At the HSE06 on r²SCAN+rVV10 geometries level, (Sc, Nb):ZrO2, antipolar orthorhombic Pbca, Sc/(all cations) = 6.25%, Nb/(all cations) = 6.25% (stress-free, one quasi-random Zr28Sc2Nb2O64 cell) (remark: not checked against measurements) shows a highest filled level relative to the polar Pca21 phase's (aligned at the anions) of -0.13 eV and a lowest empty level relative to the polar Pca21 phase's (aligned at the anions) of -0.11 eV.
At the HSE06 on r²SCAN+rVV10 geometries level, O-deficient monoclinic ZrO2 (P21/c) with 1.56% of O sites vacant and uncompensated (stress-free, Zr32O63 cell) (remark: not checked against measurements) shows a highest filled level relative to the polar Pca21 phase's (aligned at the anions) of -0.06 eV and a lowest empty level relative to the polar Pca21 phase's (aligned at the anions) of -0.19 eV.
At the HSE06 on r²SCAN+rVV10 geometries level, monoclinic (P21/c) Hf0.5Zr0.5O2 with La on 12.5% of the cation sites and F on 6.25% of the anion sites (stress-free, one quasi-random Hf14Zr14La4O60F4 cell) (remark: not checked against measurements) shows a highest filled level relative to the polar Pca21 phase's (aligned at the anions) of -0.05 eV and a lowest empty level relative to the polar Pca21 phase's (aligned at the anions) of -0.04 eV.
At the HSE06 on r²SCAN+rVV10 geometries level, the tetragonal (P42/nmc) phase of HfO2 doped with Ba on 9.38% of cation sites, with 4.69% of the O sites vacant for charge compensation (stress-free, one quasi-random Hf29Ba3O61 cell) (remark: not checked against measurements; a more distorted form of the stress-free polar phase is lower; the tetragonal cell is distorted, and is tetragonal only on average) shows a highest filled level relative to the polar Pca21 phase's (aligned at the anions) of -0.18 eV and a lowest empty level relative to the polar Pca21 phase's (aligned at the anions) of 0.57 eV.
At the HSE06 on r²SCAN+rVV10 geometries level, the antipolar Pbca phase of HfO2 with 3.12% cation-site Gd and 1.56% anion-site F substitution (stress-free, one quasi-random Hf31GdO63F cell) (remark: not checked against measurements; 4f levels left out) shows a highest filled level relative to the polar Pca21 phase's (aligned at the anions) of -0.12 eV and a lowest empty level relative to the polar Pca21 phase's (aligned at the anions) of -0.20 eV.
According to HSE06 on r²SCAN+rVV10 geometries, tetragonal (P42/nmc) Hf0.25Zr0.75O2 with uncompensated vacancies on 6.25% of the O sites (stress-free, one quasi-random Zr24Hf8O60 cell) (remark: not checked against measurements) has a highest filled level relative to the polar Pca21 phase's (aligned at the anions) of 0.08 eV and a lowest empty level relative to the polar Pca21 phase's (aligned at the anions) of -0.03 eV.
According to HSE06 on r²SCAN+rVV10 geometries, Al-doped m-Hf0.5Zr0.5O2 (P21/c), 18.8 cat% Al, with 4.69% compensating O vacancies (stress-free, one quasi-random Hf13Zr13Al6O61 cell) (remark: not checked against measurements) has a highest filled level relative to the polar Pca21 phase's (aligned at the anions) of 0.01 eV and a lowest empty level relative to the polar Pca21 phase's (aligned at the anions) of -0.01 eV.
According to HSE06 on r²SCAN+rVV10 geometries, the tetragonal (P42/nmc) phase of Hf0.5Zr0.5O2 doped with La on 6.25% of cation sites, with 1.56% of the O sites vacant for charge compensation (stress-free, one quasi-random Hf15Zr15La2O63 cell) (remark: not checked against measurements; the tetragonal cell is distorted, and is tetragonal only on average) has a highest filled level relative to the polar Pca21 phase's (aligned at the anions) of -0.08 eV and a lowest empty level relative to the polar Pca21 phase's (aligned at the anions) of 0.55 eV.
According to HSE06 on r²SCAN+rVV10 geometries, co-substituted orthorhombic HfO2 (space group Pbcn, No. 60) with cation-site occupancies of 3.12% Al and 3.12% Sc and 1.56% of the O sublattice unoccupied to balance the charge (stress-free, one quasi-random Hf30AlScO63 cell) (remark: not checked against measurements) has a highest filled level relative to the polar Pca21 phase's (aligned at the anions) of -0.31 eV and a lowest empty level relative to the polar Pca21 phase's (aligned at the anions) of -0.13 eV.
At the HSE06 on r²SCAN+rVV10 geometries level, antipolar ZrO2 (orthorhombic, Pbca, No. 61) with cation-site occupancies of 6.25% La and 6.25% Y and a compensating O-site vacancy fraction of 3.12% (stress-free, one quasi-random Zr28La2Y2O62 cell) (remark: not checked against measurements; the polar phase is strongly distorted) shows a highest filled level relative to the polar Pca21 phase's (aligned at the anions) of -0.11 eV and a lowest empty level relative to the polar Pca21 phase's (aligned at the anions) of 0.08 eV.
According to HSE06 on r²SCAN+rVV10 geometries, vacancy-compensated Fe-doped Hf0.5Zr0.5O2 in the antipolar Pbca structure, 6.25% Fe on cation sites, 1.56% V_O on O sites (stress-free, one quasi-random Hf15Zr15Fe2O63 cell) (remark: not checked against measurements) has a highest filled level relative to the polar Pca21 phase's (aligned at the anions) of -0.08 eV and a lowest empty level relative to the polar Pca21 phase's (aligned at the anions) of -0.05 eV.
According to HSE06 on r²SCAN+rVV10 geometries, tetragonal (P42/nmc) HfO2 with Sc on 3.12% of the cation sites and Nb on 3.12% of the cation sites (stress-free, one quasi-random Hf30ScNbO64 cell) (remark: not checked against measurements) has a highest filled level relative to the polar Pca21 phase's (aligned at the anions) of -0.15 eV and a lowest empty level relative to the polar Pca21 phase's (aligned at the anions) of 0.15 eV.
At the HSE06 on r²SCAN+rVV10 geometries level, the tetragonal (P42/nmc) phase of Hf0.5Zr0.5O2 doped with Er on 18.8% of cation sites, with 4.69% of the O sites vacant for charge compensation (stress-free, one quasi-random Hf13Zr13Er6O61 cell) (remark: not checked against measurements; the polar phase is strongly distorted; a more distorted form of the stress-free polar phase is lower; the tetragonal cell is distorted, and is tetragonal only on average; nearer to cubic than to tetragonal; 4f levels left out) shows a highest filled level relative to the polar Pca21 phase's (aligned at the anions) of -0.03 eV and a lowest empty level relative to the polar Pca21 phase's (aligned at the anions) of 0.15 eV.
According to HSE06 on r²SCAN+rVV10 geometries, antipolar Hf0.5Zr0.5O2 (orthorhombic, Pbca, No. 61) with cation-site occupancies of 6.25% La and 3.12% Ti and a compensating O-site vacancy fraction of 1.56% (stress-free, one quasi-random Zr15Hf14La2TiO63 cell) (remark: not checked against measurements) has a highest filled level relative to the polar Pca21 phase's (aligned at the anions) of -0.02 eV and a lowest empty level relative to the polar Pca21 phase's (aligned at the anions) of 0.06 eV.
At the HSE06 on r²SCAN+rVV10 geometries level, ZrO2, orthorhombic Pbca, antipolar, V_O site fraction 6.25%, uncompensated (stress-free, Zr32O60 cell) (remark: not checked against measurements) shows a highest filled level relative to the polar Pca21 phase's (aligned at the anions) of 0.03 eV and a lowest empty level relative to the polar Pca21 phase's (aligned at the anions) of -0.08 eV.
At the HSE06 on r²SCAN+rVV10 geometries level, monoclinic (P21/c) HfO2 with Ti on 18.8% of the cation sites (stress-free, one quasi-random Hf26Ti6O64 cell) (remark: not checked against measurements) shows a highest filled level relative to the polar Pca21 phase's (aligned at the anions) of 0.06 eV and a lowest empty level relative to the polar Pca21 phase's (aligned at the anions) of 0.21 eV.
At the HSE06 on r²SCAN+rVV10 geometries level, tetragonal (P42/nmc) ZrO2 with Sc on 12.5% of the cation sites and compensating vacancies on 3.12% of the O sites (stress-free, one quasi-random Zr28Sc4O62 cell) (remark: not checked against measurements; the polar phase is strongly distorted) shows a highest filled level relative to the polar Pca21 phase's (aligned at the anions) of -0.12 eV and a lowest empty level relative to the polar Pca21 phase's (aligned at the anions) of 0.27 eV.
At the HSE06 on r²SCAN+rVV10 geometries level, antipolar orthorhombic (Pbca) ZrO2 with Y on 12.5% of the cation sites, Ti on 6.25% of the cation sites and compensating vacancies on 3.12% of the O sites (stress-free, one quasi-random Zr26Y4Ti2O62 cell) (remark: not checked against measurements; the polar phase is strongly distorted) shows a highest filled level relative to the polar Pca21 phase's (aligned at the anions) of -0.09 eV and a lowest empty level relative to the polar Pca21 phase's (aligned at the anions) of -0.18 eV.
According to HSE06 on r²SCAN+rVV10 geometries, monoclinic P21/c ZrO2 co-doped with Lu (12.5%) and Ta (12.5%) on the cation sublattice (stress-free, one quasi-random Zr24Lu4Ta4O64 cell) (remark: not checked against measurements) has a highest filled level relative to the polar Pca21 phase's (aligned at the anions) of -0.01 eV and a lowest empty level relative to the polar Pca21 phase's (aligned at the anions) of -0.24 eV.
At the HSE06 on r²SCAN+rVV10 geometries level, (Y, Ta):ZrO2, antipolar orthorhombic Pbca, Y/(all cations) = 6.25%, Ta/(all cations) = 6.25% (stress-free, one quasi-random Zr28Y2Ta2O64 cell) (remark: not checked against measurements) shows a highest filled level relative to the polar Pca21 phase's (aligned at the anions) of -0.12 eV and a lowest empty level relative to the polar Pca21 phase's (aligned at the anions) of -0.15 eV.
According to HSE06 on r²SCAN+rVV10 geometries, m-ZrO2 (P21/c) with 12.5 cat.% Si filling consecutive cation layers one by one along the polar phase's a axis (stress-free, Zr28Si4O64 cell) (remark: not checked against measurements) has a highest filled level relative to the polar Pca21 phase's (aligned at the anions) of 0.12 eV and a lowest empty level relative to the polar Pca21 phase's (aligned at the anions) of -0.03 eV.
According to HSE06 on r²SCAN+rVV10 geometries, Al-doped m-HfO2 (P21/c), 12.5 cat% Al, with 3.12% compensating O vacancies (stress-free, one quasi-random Hf28Al4O62 cell) (remark: not checked against measurements; a more distorted form of the stress-free polar phase is lower) has a highest filled level relative to the polar Pca21 phase's (aligned at the anions) of 0.03 eV and a lowest empty level relative to the polar Pca21 phase's (aligned at the anions) of 0.07 eV.
At the HSE06 on r²SCAN+rVV10 geometries level, t-phase ZrO2 (space group P42/nmc) with 12.5 cation% Y and 12.5 cation% Nb (stress-free, one quasi-random Zr24Y4Nb4O64 cell) (remark: not checked against measurements) shows a highest filled level relative to the polar Pca21 phase's (aligned at the anions) of -0.13 eV and a lowest empty level relative to the polar Pca21 phase's (aligned at the anions) of 0.13 eV.
At the HSE06 on r²SCAN+rVV10 geometries level, tetragonal Hf0.5Zr0.5O2:Si (P42/nmc, Si at 3.12% of cations) (stress-free, one quasi-random Zr16Hf15SiO64 cell) (remark: not checked against measurements) shows a highest filled level relative to the polar Pca21 phase's (aligned at the anions) of -0.14 eV and a lowest empty level relative to the polar Pca21 phase's (aligned at the anions) of 0.18 eV.
At the HSE06 on r²SCAN+rVV10 geometries level, Sr-doped m-Hf0.5Zr0.5O2 (P21/c), 3.12 cat% Sr, with 1.56% compensating O vacancies (stress-free, one quasi-random Zr16Hf15SrO63 cell) (remark: not checked against measurements) shows a highest filled level relative to the polar Pca21 phase's (aligned at the anions) of 0.03 eV and a lowest empty level relative to the polar Pca21 phase's (aligned at the anions) of 0.19 eV.
At the HSE06 on r²SCAN+rVV10 geometries level, the tetragonal (P42/nmc) phase of Hf0.5Zr0.5O2 doped with Er on 12.5% of cation sites, with 3.12% of the O sites vacant for charge compensation (stress-free, one quasi-random Hf14Zr14Er4O62 cell) (remark: not checked against measurements; 4f levels left out) shows a highest filled level relative to the polar Pca21 phase's (aligned at the anions) of -0.06 eV and a lowest empty level relative to the polar Pca21 phase's (aligned at the anions) of 0.25 eV.
According to HSE06 on r²SCAN+rVV10 geometries, tetragonal (P42/nmc) HfO2 with Sn on 3.12% of the cation sites and uncompensated vacancies on 3.12% of the O sites (stress-free, one quasi-random Hf31SnO62 cell) (remark: not checked against measurements) has a highest filled level relative to the polar Pca21 phase's (aligned at the anions) of 0.38 eV and a lowest empty level relative to the polar Pca21 phase's (aligned at the anions) of 0.48 eV.
At the HSE06 on r²SCAN+rVV10 geometries level, monoclinic (P21/c) HfO2 with Dy on 12.5% of the cation sites and compensating vacancies on 3.12% of the O sites (stress-free, one quasi-random Hf28Dy4O62 cell) (remark: not checked against measurements; 4f levels left out) shows a highest filled level relative to the polar Pca21 phase's (aligned at the anions) of -0.02 eV and a lowest empty level relative to the polar Pca21 phase's (aligned at the anions) of -0.11 eV.
According to HSE06 on r²SCAN+rVV10 geometries, vacancy-compensated Y-doped HfO2 in the antipolar Pbca structure, 18.8% Y on cation sites, 4.69% V_O on O sites (stress-free, one quasi-random Hf26Y6O61 cell) (remark: not checked against measurements; the polar phase is strongly distorted; a more distorted form of the stress-free antipolar phase is lower) has a highest filled level relative to the polar Pca21 phase's (aligned at the anions) of -0.14 eV and a lowest empty level relative to the polar Pca21 phase's (aligned at the anions) of -0.09 eV.
At the HSE06 on r²SCAN+rVV10 geometries level, monoclinic (P21/c) Hf0.5Zr0.5O2 with Lu on 12.5% of the cation sites and compensating vacancies on 3.12% of the O sites (stress-free, one quasi-random Hf14Zr14Lu4O62 cell) (remark: not checked against measurements) shows a highest filled level relative to the polar Pca21 phase's (aligned at the anions) of -0.02 eV and a lowest empty level relative to the polar Pca21 phase's (aligned at the anions) of -0.24 eV.
At the HSE06 on r²SCAN+rVV10 geometries level, antipolar orthorhombic (Pbca) Hf0.75Zr0.25O2 with uncompensated vacancies on 1.56% of the O sites (stress-free, one quasi-random Hf24Zr8O63 cell) (remark: not checked against measurements) shows a highest filled level relative to the polar Pca21 phase's (aligned at the anions) of -0.08 eV and a lowest empty level relative to the polar Pca21 phase's (aligned at the anions) of 0.00 eV.
At the HSE06 on r²SCAN+rVV10 geometries level, Sn-doped orthorhombic Pbcn HfO2 with 18.8% of cation sites doped (stress-free, one quasi-random Hf26Sn6O64 cell) (remark: not checked against measurements) shows a highest filled level relative to the polar Pca21 phase's (aligned at the anions) of -0.36 eV and a lowest empty level relative to the polar Pca21 phase's (aligned at the anions) of 0.23 eV.